Task: estimate the transition-state theory on r2SCAN+rVV10 result for the etch step (*Ge)2GeF2 + HF(g) + HF(g) → (*Ge)GeF3 + *GeH + HF(g) (HF breaking the Ge-Ge back bond, with a second HF as the proton's relay; once the site has reacted with 1 HF) on (2×1)-reconstructed Ge(100) surface with each dimer atom capped by a single H (cell area 1.28 nm²) (remark: this method missed its lab check on barriers; a lower path may exist).
Answer: log₁₀ of the surface reaction rate constant k (s⁻¹) from the adsorbed state at 25 °C -20.9, log₁₀ of the surface reaction rate constant k (s⁻¹) from the adsorbed state at 250 °C -6.4 and log₁₀ of the surface reaction rate constant k (s⁻¹) from the adsorbed state at 600 °C 1.3

Q: What does transition-state theory on rev-vdW-DF2//r2SCAN+rVV10 give for the reaction O-Zr(NMe2)3* + H2S → O-Zr(NMe2)2(SH)* + HNMe2 (co-reactant's ligand exchange; following O-H* + Zr(NMe2)4 → O-Zr(NMe2)3* + HNMe2; the grafted Zr is bonded to one O and one OH of the surface) on SiO2(101) (α-cristobalite, 4.9 single silanols/nm²) (cell area 1.63 nm²) (remark: r2SCAN+rVV10 missed its lab check on barriers; the products lie above the transition state; the starting surface has a lower form)?
A: The log10 k for the surface reaction of the adsorbed reactant (k in s⁻¹, 300 °C) is 10.0 and the log10 k for the surface reaction of the adsorbed reactant (k in s⁻¹, 400 °C) is 10.3.

Q: What does transition-state theory on r2SCAN+rVV10 give for the etch step (*N)2(*NH)Ti(NH2) + HCl(g) → (*N)2(*NH)TiCl + NH3(g) (HCl replacing NH2; Ti in place of the reacting Si atom) on β-Si3N4(0001) with 6.0 NH2 and 6.0 NH per nm² (1.50 nm² cell) (remark: this method missed its lab check on barriers; a higher saddle may lie on the way; the saddle covers only a later part of the step)?
A: The lg(k/s⁻¹) for surmounting the energy barrier from the path's initial geometry at 25 °C is 11.7.

Q: What does transition-state theory on ωB97M-V//r2SCAN+rVV10 give for the reaction OH* + H* → H2O(g) (recombinative desorption) at two neighbouring top atoms (Al-OH and Al-H) on otherwise H-covered AlN(0001) (H on three top atoms in four, 1.00 nm² cell) (remark: r2SCAN+rVV10 missed its lab check on barriers; a higher saddle may lie on the way; the products lie above the transition state)?
A: The log₁₀ of the first-order rate constant for barrier crossing at 1100 °C, in s⁻¹ is 3.7, the log₁₀ of the first-order rate constant for barrier crossing at 1350 °C, in s⁻¹ is 5.1 and the log₁₀ of the first-order rate constant for barrier crossing at 1600 °C, in s⁻¹ is 6.1.

Task: estimate the transition-state theory on r2SCAN+rVV10 result for the reaction O-H* + ZrCl4 → O-ZrCl3* + HCl (first ligand exchange) on chlorinated α-Al2O3(0001) (5.1 nm⁻² terminal Cl, 5.1 nm⁻² bridging OH) (cell area 1.37 nm²) (remark: this method missed its lab check on barriers).
Answer: log10 k for the surface reaction of the adsorbed reactant (k in s⁻¹, 300 °C) -4.2 and log10 k for the surface reaction of the adsorbed reactant (k in s⁻¹, 400 °C) -1.7

Task: estimate the transition-state theory on rev-vdW-DF2//r2SCAN+rVV10 result for the etch step (*Si)SiCl3 + Cl(g) → *Si• + SiCl4(g) (Cl• breaking the last Si-Si back bond; once the site has reacted with 2 HCl) on mono-H-terminated Si(100)-(2×1) (one H bonded to each dimer atom) (1.18 nm² supercell) (remark: r2SCAN+rVV10 missed its lab check on barriers; a barrierless path may exist; semilocal DFT tends to lower or remove radicals' barriers; the path was followed in a higher electronic state).
Answer: log10 k (k in s⁻¹) at 25 °C, starting from the adsorbed state 9.4, log10 k (k in s⁻¹) at 250 °C, starting from the adsorbed state 10.6 and log10 k (k in s⁻¹) at 600 °C, starting from the adsorbed state 11.3